We ran DFT-r2SCAN on orthorhombic Pca2₁ ZrO<sub>2</sub> ((011) film at +2% biaxial strain, single domain, axis 1 the long one and 3 along the polarization as counted from fluorite) (remark: not checked against measurements) and found that its e33 is -1.80 C/m², its e31 is -3.40 C/m², its e32 is -2.38 C/m², its e15 is -0.61 C/m² and its e24 is 0.65 C/m². When the etch step Cl2(g) → Cl (on the site's neighbour Si) + Cl (on the site's own Si), with the surface's Si-Si parted (the first reaction of Cl2 near the Si-O back bond of (*O)(*Si)(*SiCl)SiCl; O inserted in one of its back bonds) on Si(100)-2×1 with the dangling bond of every dimer atom saturated by one Cl (1.18 nm² cell) is calculated with RPBE//r2SCAN+rVV10 (remark: r2SCAN+rVV10 missed its lab check on barriers; another bond may react more easily), the forward barrier from the adsorbed state is 1.05 eV, the ΔE‡ measured from the separated reactants is 1.18 eV, the reverse activation barrier is 1.96 eV and the overall barrier height (largest energy of any state relative to any preceding state) is 1.18 eV. We ran rev-vdW-DF2 on the dissociation of adsorbed CH<sub>3</sub>C(CH)CHC(CH<sub>2</sub>)CH<sub>2</sub> into adsorbed CH<sub>3</sub>C(C)CHC(CH<sub>2</sub>)CH<sub>2</sub> and H on Ru(10-15) and found that its C–H distance in the transition state, breaking bond is 1.48 Å, its modulus of the imaginary harmonic frequency of the transition structure on a rigid slab is 712 cm⁻¹, its net Bader charge on the adsorbate in the activated complex is -1.07 e and its zero-point energy contribution to the forward activation barrier is -0.26 eV. When the P-decorated Σ9 (114)[1-10] symmetric tilt grain boundary in bcc Mo (substituting for Mo, 2.37 solute atoms per nm²) is calculated with PBEsol + Landauer transport (remark: the same calculation in r2SCAN missed its lab check on pure metals' clean boundaries; the functionals differ widely on the added resistance; may not be converged), the solute contribution to the specific grain boundary resistance is -0.005 fΩ m², the RA is 0.834 fΩ m², the R̄ is 51.4 % and the Landauer conductance per unit cross-sectional area is 0.6161 ×10¹⁵ S/m². We ran ωB97M-V/SMD//B3LYP-D4 on the second transition state in the aqueous cleavage of the Ge-O bond of Ge(OH)F2-OGe(OH)3 (a cluster model of GeO2) by H2O2 (keeping its O-O bond) (3 further explicit waters, etchant at 1 mol/L, associative path; at this point: Ge-O forms) and found that its Wiberg bond order (WBO) of the germanium–oxygen bond to the leaving group is 0.70, its IAO partial charge of the central Ge is 1.81 e, its IAO atomic charge on the departing O atom is -0.93 e and its Wiberg bond index (WBI) for the incipient Ge–O bond is 0.11. When the reaction NH2* + FC6H4NH2 → C6H5FN* + NH3 on amorphous Si<sub>3</sub>N<sub>4</sub> with 4.3×10¹⁴ cm⁻² NH<sub>2</sub> and 4.3×10¹⁴ cm⁻² NH (1.16 nm² cell, gas at 10 Pa) is calculated with transition-state theory on optB88-vdW//r2SCAN+rVV10 (remark: r2SCAN+rVV10 missed its lab check on sticking probabilities; its edge-sharing tetrahedra may be unusually reactive; one patch of a glass that a learned potential made; the adsorbed and transition states count from slightly different forms of the surface; the slab has a lower form; with estimated vibrations), the log10(net TOF / s⁻¹) at 150 °C, without competing reactions is -10.8, the log10(net TOF / s⁻¹) at 250 °C, without competing reactions is -9.1, the log10(net TOF / s⁻¹) at 350 °C, without competing reactions is -7.8 and the log10(net TOF / s⁻¹) at 450 °C, without competing reactions is -6.9. When an arsenic–aluminum defect pair (As<sub>Si</sub>–Al<sub>Si</sub>) in α-quartz SiO<sub>2</sub> (charge -1, spin 1/2, about C1 symmetry, nucleus: O with 1 As at 1.69 Å and 1 Al at 1.75 Å, 1.69 Å from the atom with the most spin) is calculated with PBEsol on HSE06 geometries (remark: this charge is never the stable one), the isotropic part of the ¹⁷O hyperfine tensor is -18.9 MHz, the ¹⁷O anisotropic hfi parameter (A∥ − a)/2 is -12.0 MHz, the oxygen-17 quadrupole coupling constant (QCC) is -7.37 MHz and the spin density integrated over the atom's Voronoi cell is 0.067 electrons. When tin on the carbon site in 3C-SiC (neutral) is calculated with DFT-PBEsol, the separation between the tin atom and each of its 4 nearest silicon atoms is 2.28 Å and the Sn–Si stretching force constant for the 4 nearest Si neighbors is 17.0 eV/Å². We ran r2SCAN+rVV10//rev-vdW-DF2 on the reaction CCN* → C2* + N* on Al-terminated Al3Ti(110) (remark: the same calculation in rev-vdW-DF2 missed its lab check) and found that its E<sub>TS</sub> − E<sub>IS</sub>, with the adsorbed reactant as initial state is 1.76 eV. We ran r2SCAN+rVV10 on the reaction O-H* + Ru(EtCp)(dmpd) → O-Ru(EtCp)* + Hdmpd (first ligand exchange; dmpd = 2,4-dimethylpentadienyl) on hydroxylated α-Al2O3(0001), with 15.3 bridging OH per nm² (1.37 nm² cell) (remark: not checked against measurements) and found that its energy of adsorption before reaction, with negative values for bound states is -1.04 eV, its reaction energy from separated reactants to separated products is 0.95 eV, its reaction energy at the most stable site found, from separated reactants to separated products is 0.56 eV and its ΔE<sub>rxn</sub> from the separated reactants to the adsorbed products, prior to desorption is 1.19 eV. When the aqueous cleavage of the Ge-O bond of GeH2(SiH3)-OH (a cluster model of SiGe) by HCl (3 further explicit waters, etchant at 1 mol/L, its parts already together, associative path) is calculated with LC-ωPBE-D3(BJ)/SMD//B3LYP-D4 (remark: this method missed its lab check; the change with temperature is unreliable), the lg(k/s⁻¹) per bond from Eyring theory at 80 °C and c(preassociated etchant) = 1 mol/L is 8.0. We ran rev-vdW-DF2 on Ti<sub>3</sub>B<sub>4</sub> (space group #71) (remark: not checked against measurements) and found that its harmonic formation free energy at 200 °C is -0.944 eV atom⁻¹, its harmonic formation free energy at 300 °C is -0.939 eV atom⁻¹ and its harmonic formation free energy at 400 °C is -0.935 eV atom⁻¹. When Cu on N's site in WN (space group Pm-3m) is calculated with DFT-r2SCAN, the Bader charge on Cu is 0.04 e, the Cu magnetic moment is 0.0 μ_B, the defect relaxation volume is 5.5 Å^3, the nearest Cu–N separation is 2.21 Å and the nearest Cu–W separation is 2.55 Å. We ran RPBE on rescaled r2SCAN geometries on an unsupported Ø 1.05 nm nanowire with [100] axial orientation, made of NiSi<sub>2</sub> (space group #225) (36 atoms per repeat, as Ni12Si24) and found that its electronic density of states at the Fermi energy, N(E<sub>F</sub>) is 0.292 states/(eV atom). We ran PBEsol on HSE06 geometries on a nitrogen–lithium defect pair (N<sub>O</sub>–Li<sub>Zn</sub>) in InGaZnO<sub>4</sub> (space group #10) (Ga and Zn ordered in rows, charge -1, spin 1/2, on the O site with 2 Ga and 2 Zn at a mean 2.03 Å, about Cs symmetry, nucleus: O with 1 Zn at 2.05 Å and 3 In at 2.15 Å, 2.9 Å from the atom with the most spin) and found that its isotropic part of the ¹⁷O hyperfine tensor is -7.24 MHz, its ¹⁷O anisotropic hfi parameter (A∥ − a)/2 is -4.60 MHz, its oxygen-17 quadrupole coupling constant (QCC) is 0.59 MHz and its spin density integrated over the atom's Voronoi cell is 0.026 electrons. We ran transition-state theory on r2SCAN+rVV10 on the reaction HfCl4 → HfCl3* + Cl* at a full inhibitor layer of dichlorodimethylsilane (bound by SiMe2Cl2 → SiC2H6* + 2 Cl*; 2.0 per nm²) on W (110), bare (1.48 nm² cell, gas at 10 Pa) (remark: not checked against measurements; from a constrained structure, not a true saddle; the inhibitors move aside, over an unknown barrier; with estimated vibrations) and found that its Arrhenius activation energy at 250 °C, relative to the adsorbed state is 0.29 eV, its lg(A/s⁻¹) for the forward reaction of the adsorbed reactant, T = 250 °C is 13.1, its log10 of the surface reaction rate constant relative to the adsorbed state, k in s⁻¹, T = 250 °C is 10.3, its base-10 logarithm of the reverse rate coefficient in s⁻¹ at 250 °C is 12.6 and its log10(r<sub>fwd</sub> / s⁻¹) per site at 250 °C, reverse reaction neglected is 4.1.